Computed values

WMoS₂Se₂ (P6̄m2, hexagonal) (6 GPa) was studied in PBE+D3(BJ) (remark: without LO-TO splitting), where its maximum zone-center phonon frequency (no LO-TO splitting) equals 469 cm-1.
Within PET-OMat-S (machine-learned potential), HfZrRu₃N₅ (Imm2, orthorhombic) (remark: without LO-TO splitting) is found to have a maximum zone-center phonon frequency (no LO-TO splitting) of 601 cm-1.
Within DFT-PBE, Hf₂S (P6₃/mmc, hexagonal) (4 GPa) (remark: without LO-TO splitting) is found to have a maximum zone-center phonon frequency (no LO-TO splitting) of 328 cm-1.
Within DFT-PBE, BaSrZr2O6 (Amm2) (remark: without LO-TO splitting) is found to have a maximum zone-center phonon frequency (no LO-TO splitting) of 728 cm-1.